Calculations on tetragonal ZnPd2SiO5 in I-42d with DFT-r2SCAN yield a formation energy of -1.55 eV per atom.
With DFT-r2SCAN, we obtain for rhombohedral Ag11Mg11Fe3AlO3F39 in R3 a calculated band gap of 1.26 eV.
With r²SCAN+rVV10, we obtain for orthorhombic ZrSe2S (100) in Pnma a surface energy of 0.18 J/m².
With DFT-r2SCAN, we obtain for tetragonal Mn2CoGa (101) in P4/mmm a work function of 4.22 eV.